First-principles data

Calculations on PtNiCu6 (space group C2/m, #12) with EAM (force field) yield a G_VRH of 60.66 GPa, a polycrystalline Young's modulus (Hill) of 160.1 GPa, a Poisson's ratio (Hill) of 0.320, a vL (polycrystal) of 4.495 km s⁻¹, a transverse sound velocity vt of the polycrystalline aggregate of 2.312 km s⁻¹ and an elastic-constant Debye temperature TD of 340.4 K.

Calculations on CoNi3Cu2 (space group P-3m1) with PET-OMat-S (machine-learned potential) yield a G_VRH of 77.59 GPa, a polycrystalline Young's modulus (Hill) of 203.2 GPa, a C11 of 311.8 GPa, a C12 of 124.6 GPa, a C13 of 100.9 GPa and a C33 of 320.6 GPa.

With CHGNet 0.3.0 (machine-learned potential), we obtain for MgSc2MnO6 (space group R-3, #148) a G_VRH of 58.23 GPa, a polycrystalline Young's modulus (Hill) of 149.9 GPa, a C11 of 243.2 GPa, a C12 of 111.7 GPa, a C13 of 58.68 GPa and a C33 of 156.1 GPa.

With PET-OMAD-S (machine-learned potential), we obtain for La3LuTe2SeS (space group Pm, #6) a G_VRH of 21.83 GPa, a polycrystalline Young's modulus (Hill) of 58.74 GPa, an ω_max(Γ) of the simulation cell of 265.5 cm^-1, an energy relative to the composition-weighted average of La4Te2SeS and Lu4Te2SeS in their P2/m forms of 4.582 meV/atom, a Poisson's ratio (Hill) of 0.346 and a vL (polycrystal) of 3.596 km s⁻¹.

With PET-OMat-S+D3(BJ) (machine-learned potential), we obtain for Al4SeS5 (space group Cm, #8) a G_VRH of 22.89 GPa, a polycrystalline Young's modulus (Hill) of 58.25 GPa, an ω_max(Γ) of the simulation cell of 493.3 cm^-1, an energy relative to the composition-weighted average of Al2S3 and Al2Se3 in their Cmc21 forms of 10.96 meV/atom and a Poisson's ratio (Hill) of 0.273.

With MACE-MPA-0 (machine-learned potential), we obtain for TiWMo4Cr2C8 (space group Fmm2) a G_VRH of 141.5 GPa, a polycrystalline Young's modulus (Hill) of 372.4 GPa, an ω_max(Γ) of the simulation cell of 619.8 cm^-1, an energy relative to the composition-weighted average of WMo2CrC4 and TiMo2CrC4 in their Pmm2 forms of -0.634 meV/atom, a Poisson's ratio (Hill) of 0.316 and a vL (polycrystal) of 7.840 km s⁻¹.

With PET-OMat-S (machine-learned potential), we obtain for Cu4Co2SiGeO10 (space group Cm, #8) a G_VRH of 36.29 GPa, a polycrystalline Young's modulus (Hill) of 97.55 GPa, an ω_max(Γ) of the simulation cell of 906.7 cm^-1, an energy relative to the composition-weighted average of Cu2CoSiO5 and Cu2CoGeO5 in their C2/m forms of 1.191 meV/atom, a Poisson's ratio (Hill) of 0.344 and a vL (polycrystal) of 5.609 km s⁻¹.

With PET-MAD-S 1.6 (machine-learned potential), we obtain for Ta4GaB (space group P4/mcc) a G_VRH of 91.04 GPa, a polycrystalline Young's modulus (Hill) of 226.9 GPa, a C11 of 251.7 GPa, a C12 of 101.0 GPa, a C13 of 94.88 GPa and a C33 of 256.1 GPa.

Calculations on Ca2AlGaAs2O2 (space group Cm, #8) with MACE-MPA-0+D3(BJ) (machine-learned potential) yield a G_VRH of 37.91 GPa, a polycrystalline Young's modulus (Hill) of 96.93 GPa, an ω_max(Γ) of the simulation cell of 707.0 cm^-1, an energy relative to the composition-weighted average of CaAlAsO and CaGaAsO in their P63mc forms of 4.407 meV/atom, a Poisson's ratio (Hill) of 0.278 and a vL (polycrystal) of 5.522 km s⁻¹.

With HSE06, we obtain for InAl2GaP3As (space group Pm, #6) a G_VRH of 45.15 GPa, a polycrystalline Young's modulus (Hill) of 113.8 GPa, an energy relative to the composition-weighted average of InGa3P3As and InAl3P3As in their Pm forms of -1.983 meV/atom, a Poisson's ratio (Hill) of 0.260, an estimated Vickers hardness (empirical correlation) of 6.818 GPa and a vL (polycrystal) of 6.061 km s⁻¹.

Calculations on CoPd2Ni (space group R3m, #160) with PET-OMat-S (machine-learned potential) yield a G_VRH of 72.02 GPa, a polycrystalline Young's modulus (Hill) of 189.5 GPa, a C11 of 284.8 GPa, a C12 of 129.1 GPa, a C13 of 100.9 GPa and a C33 of 306.9 GPa.

With GAM, we obtain for chalcopyrite-type ZnSnSb2 a G_VRH of 21.47 GPa, a polycrystalline Young's modulus (Hill) of 52.89 GPa, a C11 of 52.76 GPa, a C12 of 22.68 GPa, a C13 of 22.59 GPa and a C33 of 54.13 GPa.

Calculations on LaSn (space group P21/m) with MACE-MPA-0 (machine-learned potential) yield a G_VRH of 24.61 GPa, a polycrystalline Young's modulus (Hill) of 64.09 GPa, a Poisson's ratio (Hill) of 0.302, a vL (polycrystal) of 3.614 km s⁻¹, a transverse sound velocity vt of the polycrystalline aggregate of 1.924 km s⁻¹ and an elastic-constant Debye temperature TD of 201.2 K.

With MACE-MPA-0 (machine-learned potential), we obtain for Hg4AgPd4 (space group I4/mmm, #139) a G_VRH of 23.85 GPa, a polycrystalline Young's modulus (Hill) of 65.74 GPa, a C11 of 116.4 GPa, a C12 of 69.61 GPa, a C13 of 79.59 GPa and a C33 of 119.3 GPa.

Calculations on Ge2SeO3 (space group P2_1, #4) with MACE-MPA-0 (machine-learned potential) yield a G_VRH of 18.75 GPa, a polycrystalline Young's modulus (Hill) of 44.27 GPa, an ω_max(Γ) of the simulation cell of 800.2 cm^-1, an energy relative to the composition-weighted average of GeO2 and GeSe2 in their P41212 forms of 65.25 meV/atom, a Poisson's ratio (Hill) of 0.181 and a vL (polycrystal) of 3.459 km s⁻¹.

With PBEsol, we obtain for CsSnFBr2 (space group P2_1/m, #11) a G_VRH of 7.99 GPa, a polycrystalline Young's modulus (Hill) of 20.43 GPa, a Poisson's ratio (Hill) of 0.278, a vL (polycrystal) of 2.348 km s⁻¹ and a transverse sound velocity vt of the polycrystalline aggregate of 1.302 km s⁻¹.

Calculations on Ta2Ru3IrAl2 (space group P4mm, #99) with PET-OMAD-S (machine-learned potential) yield a G_VRH of 94.14 GPa, a polycrystalline Young's modulus (Hill) of 248.9 GPa, a C11 of 293.0 GPa, a C12 of 192.9 GPa, a C13 of 194.7 GPa and a C33 of 360.2 GPa.

With MACE-MPA-0 (machine-learned potential), we obtain for VMoSn3Te10 (space group Cm, #8) a G_VRH of 10.08 GPa, a polycrystalline Young's modulus (Hill) of 27.28 GPa, an ω_max(Γ) of the simulation cell of 163.9 cm^-1, a Poisson's ratio (Hill) of 0.353, a vL (polycrystal) of 2.602 km s⁻¹ and a transverse sound velocity vt of the polycrystalline aggregate of 1.240 km s⁻¹.

With MACE-MPA-0 (machine-learned potential), we obtain for Ba2CoN2 (space group C2/m, #12) a G_VRH of 13.15 GPa, a polycrystalline Young's modulus (Hill) of 34.79 GPa, a Poisson's ratio (Hill) of 0.323, a vL (polycrystal) of 3.011 km s⁻¹, a transverse sound velocity vt of the polycrystalline aggregate of 1.539 km s⁻¹ and an elastic-constant Debye temperature TD of 184.2 K.

With MACE-MPA-0 (machine-learned potential), we obtain for PtCo3Si2 (space group Pmc2_1, #26) a G_VRH of 79.19 GPa, a polycrystalline Young's modulus (Hill) of 213.7 GPa, an ω_max(Γ) of the simulation cell of 390.1 cm^-1, a Poisson's ratio (Hill) of 0.349, a vL (polycrystal) of 5.812 km s⁻¹ and a transverse sound velocity vt of the polycrystalline aggregate of 2.799 km s⁻¹.

Calculations on Pt2GaSi (space group P2_1/m, #11) with PET-MAD-S 1.6 (machine-learned potential) yield a G_VRH of 60.41 GPa, a polycrystalline Young's modulus (Hill) of 159.2 GPa, a Poisson's ratio (Hill) of 0.318, a vL (polycrystal) of 4.177 km s⁻¹, a transverse sound velocity vt of the polycrystalline aggregate of 2.159 km s⁻¹ and an elastic-constant Debye temperature TD of 287.8 K.

With PET-OMAD-S (machine-learned potential), we obtain for Ca2CuGe2 (space group C2/m, #12) a G_VRH of 40.48 GPa, a polycrystalline Young's modulus (Hill) of 98.62 GPa, a Poisson's ratio (Hill) of 0.218, a vL (polycrystal) of 4.916 km s⁻¹, a transverse sound velocity vt of the polycrystalline aggregate of 2.951 km s⁻¹ and an elastic-constant Debye temperature TD of 354.3 K.

Calculations on Nb12Ga6BC5 (space group P-31m, #162) with SevenNet-l3i5 (machine-learned potential) yield a G_VRH of 67.01 GPa, a polycrystalline Young's modulus (Hill) of 177.8 GPa, an ω_max(Γ) of the simulation cell of 616.3 cm^-1, an energy relative to the composition-weighted average of Nb2GaC and Nb2GaB in their P63/mmc forms of -1.425 meV/atom, a Poisson's ratio (Hill) of 0.327 and a vL (polycrystal) of 5.901 km s⁻¹.

Calculations on WFe5Al4 (space group P4/mmm) with EAM (force field) yield a G_VRH of 38.82 GPa, a polycrystalline Young's modulus (Hill) of 100.4 GPa, a C11 of 160.6 GPa, a C12 of 87.83 GPa, a C13 of 75.95 GPa and a C33 of 67.25 GPa.

With SevenNet-l3i5 (machine-learned potential), we obtain for Hg2Zn3Te5 (space group Cm, #8) a G_VRH of 15.78 GPa, a polycrystalline Young's modulus (Hill) of 41.77 GPa, a Poisson's ratio (Hill) of 0.324, a vL (polycrystal) of 3.086 km s⁻¹, a transverse sound velocity vt of the polycrystalline aggregate of 1.576 km s⁻¹ and an elastic-constant Debye temperature TD of 165.1 K.

With SevenNet-0 (machine-learned potential), we obtain for HfSc2PdCu2Zn3 (space group Amm2) a G_VRH of 21.34 GPa, a polycrystalline Young's modulus (Hill) of 59.91 GPa, an ω_max(Γ) of the simulation cell of 182.0 cm^-1, an energy relative to the composition-weighted average of Hf3PdCu2Zn3 and Sc3PdCu2Zn3 in their P-62m forms of -2.591 meV/atom, a Poisson's ratio (Hill) of 0.404 and a vL (polycrystal) of 4.137 km s⁻¹.

Calculations on cubic CaGeO3 perovskite (space group Pm-3m) with MACE-MPA-0 (machine-learned potential) yield a G_VRH of 116.3 GPa, a polycrystalline Young's modulus (Hill) of 279.0 GPa, a C11 of 276.6 GPa, a C12 of 93.41 GPa, a C44 of 136.5 GPa and a Poisson's ratio (Hill) of 0.199. Experiment gives CaGeO3 (perovskite, Pnma) a shear modulus of 109 GPa (isotropic aggregate).

Calculations on TaPd6Cu5 (space group Cmmm, #65) with PET-OMAD-S (machine-learned potential) yield a G_VRH of 66.35 GPa, a polycrystalline Young's modulus (Hill) of 176.9 GPa, a Poisson's ratio (Hill) of 0.333, a vL (polycrystal) of 4.767 km s⁻¹, a transverse sound velocity vt of the polycrystalline aggregate of 2.384 km s⁻¹ and an elastic-constant Debye temperature TD of 334.6 K.

Calculations on MnGaAl2 (space group I4/mmm) with PET-OMat-S (machine-learned potential) yield a G_VRH of 68.95 GPa, a polycrystalline Young's modulus (Hill) of 170.4 GPa, a C11 of 206.7 GPa, a C12 of 91.22 GPa, a C13 of 36.93 GPa and a C33 of 226.7 GPa.

Calculations on ScGaO3 (space group C2/c, #15) with MACE-MPA-0 (machine-learned potential) yield a G_VRH of 66.53 GPa, a polycrystalline Young's modulus (Hill) of 173.9 GPa, a Poisson's ratio (Hill) of 0.307, a vL (polycrystal) of 7.323 km s⁻¹, a transverse sound velocity vt of the polycrystalline aggregate of 3.863 km s⁻¹ and an elastic-constant Debye temperature TD of 559.8 K.

Calculations on Y6Ni3PtAg6 (space group P-6, #174) with SevenNet-0 (machine-learned potential) yield a G_VRH of 16.65 GPa, a polycrystalline Young's modulus (Hill) of 46.49 GPa, an ω_max(Γ) of the simulation cell of 162.6 cm^-1, an energy relative to the composition-weighted average of Y3Pt2Ag3 and Y3Ni2Ag3 in their P-62m forms of 1.415 meV/atom, a Poisson's ratio (Hill) of 0.396 and a vL (polycrystal) of 3.553 km s⁻¹.

With PET-OMat-S (machine-learned potential), we obtain for Ba2ZnHg3Al2Ge2 (space group C2, #5) a G_VRH of 20.44 GPa, a polycrystalline Young's modulus (Hill) of 52.71 GPa, an ω_max(Γ) of the simulation cell of 205.2 cm^-1, an energy relative to the composition-weighted average of BaZn2AlGe and BaHg2AlGe in their Imm2 forms of -17.41 meV/atom, a Poisson's ratio (Hill) of 0.290 and a vL (polycrystal) of 3.037 km s⁻¹.